Simulation summary

At the r²SCAN+rVV10 level, Y(0001)/LiTaO3(10−10) (lithium niobate structure) shows an interfacial separation of 1.00 Å.
According to r²SCAN+rVV10, Cu(111)/Zr-terminated CaZrO3(010) (orthorhombic perovskite structure) has an interfacial separation of 2.00 Å.